First-principles data

compound & case & method & remark & result \\
\hline
H_i near the SiO$_{2}$/Si$_{0.75}$Ge$_{0.25}$(001) interface, Si$_{0.75}$Ge$_{0.25}$ coherently strained to Si & 1.0 Å into the Si0.75Ge0.25 from interface 2, bonded to 1 O at charge +1, bonded to 1 Si at charge -1, Fermi level at the VBM of Si0.75Ge0.25, against H2 molecules & DFT (r2SCAN) & one site in one model; probably a metastable form; not checked against measurements & formation energy, charge state 0 1.43 eV \\
layered hexagonal (held flat) Ga0.75Sc0.25N with Y on 12.5% of the cation sites & stress-free, one quasi-random Ga30Sc12Y6N48 cell & DFT-PBEsol & the same calculation in HSE06 missed its lab check & calculated band gap (counting any defect levels) 1.40 eV \\
methylated amorphous SiO2 (a model of SiOCH), with 2.8 Si-CH3 and 1.4 OH per nm² & reaction C-H* + RuO4 → C-(RuO4·H)* at a full inhibitor layer of methanesulfonic acid (bound by MeSO3H + OH* → CH3SO3* + H2O; 0.7 per nm²), 1.45 nm² cell, gas at 10 Pa & transition-state theory on optB88-vdW//r²SCAN+rVV10 & not checked against measurements; one patch of a glass that a learned potential made; the product can fall back, so it assumes a further step that takes 1 s; the slab may have a lower form; with estimated vibrations & log10 of the net rate per site in s⁻¹ at 150 °C, for this reaction in the absence of competing ones -8.3; log10 of the net rate per site in s⁻¹ at 250 °C, for this reaction in the absence of competing ones -8.3; log10 of the net rate per site in s⁻¹ at 350 °C, for this reaction in the absence of competing ones -9.0 \\
SiBr$_{4}$ on mono-H-terminated Si(100)-(2×1), both dimer atoms carrying one H each & adsorbed as the whole molecule, 0.85 per square nanometre & r²SCAN+rVV10 & - & surface deformation energy 0.01 eV; energy cost of distorting the adsorbate from its free geometry to its adsorbed geometry 0.00 eV; interaction energy of the deformed adsorbate and surface -0.37 eV; nonlocal dispersion contribution to the adsorption energy -0.30 eV; change in vibrational zero-point energy (ZPE) due to adsorption 0.01 eV; highest harmonic wavenumber of the adsorbate 487 cm^-1 \\